Simulation summary

Formula  System  Functional  Remark  Scatter (1σ) of the shift of the centroid of the O K-edge absorption (over 25 sites) [eV]  Shift of the centroid of the O K-edge absorption (relative to the same atom without the defect, mean over the 3 sites where it's bonded to 2 In and 2 Zn) [eV]  Shift of the centroid of the O K-edge absorption (relative to the same atom without the defect, mean over the 11 sites where it's bonded to 1 In and 3 Zn) [eV]  Shift of the centroid of the O K-edge absorption (relative to the same atom without the defect, mean over the 9 sites where it's bonded to 4 Zn) [eV]
a-InZnO (In:Zn = 1:5)  O atom (of those within 4 Å) whose 1s level changes most at an O vacancy (charge +2)  r2SCAN with half a core hole  such values missed their lab check; a learned potential made the glass; some sites aren't minima in HSE06; some sites include a lasting rearrangement of the glass  0.28  -0.27  -0.13  -0.09